{"formula": "Ge5Si", "sg": "#189", "case": "(10-11) facet, H-passivated thin film, t = 8.8 Å", "xc": "rev-vdW-DF2", "theoretical direct gap Eg,dir [eV]": 1.473}
{"formula": "ordered GeS0.375Se0.375Te0.25", "sg": "#8", "case": "freestanding sheet, 1L", "xc": "HISS", "theoretical direct gap Eg,dir [eV]": 1.896}
{"formula": "CdZn2S3", "sg": "#44", "case": "(100) facet, film thickness 7.7 Å", "xc": "r2SCAN", "theoretical direct gap Eg,dir [eV]": 2.597}
{"formula": "SrYCuS3", "sg": "P21/m", "case": "(010) surface, 7.7 Å film", "xc": "r2SCAN", "theoretical direct gap Eg,dir [eV]": 2.027}
{"formula": "NbS2Br2", "sg": "#12", "xc": "rVV10", "theoretical direct gap Eg,dir [eV]": 1.283}
{"formula": "BaSrZn2SiSn", "sg": "P3m1", "case": "(11-20) surface, 8.9 Å film", "xc": "HSE06", "theoretical direct gap Eg,dir [eV]": 0.656}
{"formula": "BiNO4", "sg": "#39", "case": "freestanding sheet, 1L", "xc": "HISS+SOC", "theoretical direct gap Eg,dir [eV]": 4.556}
{"formula": "In2AlAs2Sb", "sg": "#8", "xc": "TASK", "theoretical direct gap Eg,dir [eV]": 1.080}
{"formula": "Hf2N2Se", "sg": "#194", "xc": "r2SCAN+D3(BJ)-ATM", "theoretical direct gap Eg,dir [eV]": 2.208}
{"formula": "ZnS2C2O6F6", "sg": "#148", "case": "freestanding sheet, 1L", "xc": "HSEsol", "theoretical direct gap Eg,dir [eV]": 8.217}
{"formula": "Nb3TeI7", "sg": "#156", "case": "freestanding sheet, number of layers: 2", "xc": "HSE06+D3(BJ)", "theoretical direct gap Eg,dir [eV]": 0.757}
{"formula": "BaCaPb", "sg": "#129", "case": "(100) facet, film thickness 10.5 Å", "xc": "LDA", "theoretical direct gap Eg,dir [eV]": 0.259}
{"formula": "MgZn2S2Te", "sg": "#44", "case": "(010) facet, film thickness 10.2 Å", "xc": "HSE06", "theoretical direct gap Eg,dir [eV]": 2.131}
{"formula": "KLi2Sb", "sg": "#59", "case": "(100) facet, film thickness 14.2 Å", "xc": "r2SCAN", "theoretical direct gap Eg,dir [eV]": 1.589}
{"formula": "SrAg2Te2", "sg": "C2/c", "xc": "HISS", "theoretical direct gap Eg,dir [eV]": 2.127, "hole effective mass mh* harmonically averaged over directions [m_0]": 0.425}
{"formula": "Pb3SnSe4", "sg": "#123", "case": "(110) facet, film thickness 9.1 Å", "xc": "HSE06", "theoretical direct gap Eg,dir [eV]": 0.873}
{"formula": "Na4InBr5", "sg": "#87", "xc": "sX-LDA", "theoretical direct gap Eg,dir [eV]": 3.008}
{"formula": "4H-silver(I) iodide", "case": "freestanding sheet, 1L", "xc": "HSE06+D3", "theoretical direct gap Eg,dir [eV]": 3.157, "hole effective mass mh* harmonically averaged over directions [m_0]": 0.539, "experiment": "bulk AgI (wurtzite, P63mc): band gap = 2.8 eV (300 K)"}
{"formula": "arsenopyrite-type FeAsTe", "xc": "HSE06", "theoretical direct gap Eg,dir [eV]": 1.655}
{"formula": "ordered In0.8Ga0.2As0.2Sb0.8", "sg": "#44", "xc": "HSE06", "theoretical direct gap Eg,dir [eV]": 0.161}
{"formula": "BiAsSe3", "sg": "#160", "case": "freestanding sheet, number of layers: 2", "xc": "HSE06", "theoretical direct gap Eg,dir [eV]": 0.993}
{"formula": "SrGeTeO6", "sg": "#149", "case": "(11-20) facet, film thickness 10.2 Å", "xc": "PBEsol", "theoretical direct gap Eg,dir [eV]": 1.690}
{"formula": "La2PdO2", "sg": "#139", "xc": "HISS", "theoretical direct gap Eg,dir [eV]": 0.460}
{"formula": "PbSnS2", "sg": "#14", "case": "freestanding sheet, number of layers: 2", "xc": "rVV10", "theoretical direct gap Eg,dir [eV]": 1.398}
{"formula": "ordered Cd0.6Hg0.4S0.2Te0.8", "sg": "#1", "case": "(010) facet, film thickness 4.5 Å", "xc": "HSE06", "theoretical direct gap Eg,dir [eV]": 2.445}
{"formula": "CsKSiH6", "sg": "#216", "xc": "HSE06", "theoretical direct gap Eg,dir [eV]": 3.589, "hole effective mass mh* harmonically averaged over directions [m_0]": 1.588}
{"formula": "Sr2Zn3As2O2", "sg": "#139", "xc": "HSE06", "theoretical direct gap Eg,dir [eV]": 1.612}
{"formula": "GaAlN2", "sg": "Pna21", "case": "(010) surface, 9.4 Å film", "xc": "HSE06", "theoretical direct gap Eg,dir [eV]": 3.702}
{"formula": "CaCl2", "case": "(101) film, about 14 Å thick", "xc": "HSE06", "theoretical direct gap Eg,dir [eV]": 6.437}
{"formula": "AgF2H", "sg": "#166", "case": "(11-20) facet, film thickness 7.4 Å", "xc": "PBEsol", "theoretical direct gap Eg,dir [eV]": 1.839}
{"formula": "Cs2CdAsH", "sg": "#11", "case": "(100) facet, film thickness 21.7 Å", "xc": "N12-SX", "theoretical direct gap Eg,dir [eV]": 1.378}
{"formula": "Cd2SiO4 (cadmium orthosilicate)", "sg": "#70", "case": "(001) facet, film thickness 14.8 Å", "xc": "LDA (VWN)", "theoretical direct gap Eg,dir [eV]": 1.300}